Simulation summary

compound & system & theory & remark & result \\
\hline
dissociation of Ta(NH)F3* into TaNF3* and H* on N-terminated ε-TaN(10-11) & - & harmonic transition-state theory on optB88-vdW//rev-vdW-DF2 & the same calculation in rev-vdW-DF2 missed its lab check on barriers & log10(k1/s⁻¹), forward step, T = 200 °C 4.9; log10(k1/s⁻¹), forward step, T = 300 °C 6.3; log10(k1/s⁻¹), forward step, T = 400 °C 7.3; log10 of the reverse rate constant in s⁻¹ at 300 °C, per site at unit coverages -1.5 \\
dissociation step *Mo(C6H6)2 → *Mo(C6H6) + *C6H6 on H/Mo(110) with 11.4 H atoms per nm² already on the surface & A = 1.75 nm² & harmonic transition-state theory on RPBE//rev-vdW-DF2 & DFT didn't follow the whole path; may be too fast, as any rise to the separated fragments isn't counted; the reactant is unbound in this method, so this means little & log10(k1/s⁻¹), forward step, T = 200 °C -0.7; log10(k1/s⁻¹), forward step, T = 300 °C 1.5; log10(k1/s⁻¹), forward step, T = 400 °C 3.1 \\
the reaction CH3C(CH)O* → CH3CO* + CH* on Ir(211) & - & harmonic transition-state theory on optB88-vdW//rev-vdW-DF2 & the same calculation in rev-vdW-DF2 missed its lab check on barriers & log10(k1/s⁻¹), forward step, T = 200 °C 1.6; log10(k1/s⁻¹), forward step, T = 300 °C 3.5; log10(k1/s⁻¹), forward step, T = 400 °C 4.9; log10 of the reverse rate constant in s⁻¹ at 300 °C, per site at unit coverages -1.2 \\
the reaction Mo(PF3)5* → Mo(PF3)4* + PF3* on Si-terminated hexagonal MoSi2(10-11) & - & harmonic transition-state theory on rev-vdW-DF2 & this method missed its lab check on barriers & log10(k1/s⁻¹), forward step, T = 200 °C 5.7; log10(k1/s⁻¹), forward step, T = 300 °C 7.1; log10(k1/s⁻¹), forward step, T = 400 °C 8.1; log10 of the reverse rate constant in s⁻¹ at 300 °C, per site at unit coverages 1.8 \\